Simulation summary

PBEsol gives randomly distributed substitutional Ga on Ru sites in Ru (elemental ruthenium) (space group P63/mmc) (12.0 defects per 100 lattice sites) a DOS at EF of 0.85 states/(eV atom).
r2SCAN predicts that a freestanding nanowire (growth direction [100], diameter 0.63 nm) of Ru2Al3 (space group I4/mmm) (modeled as a periodic Al4Ru3 cell of 7 atoms) (remark: magnetic here, unlike the bulk, perhaps spuriously; its moments gain little, and may vanish with more k-points) has a DOS at EF of 0.620 states/(eV atom).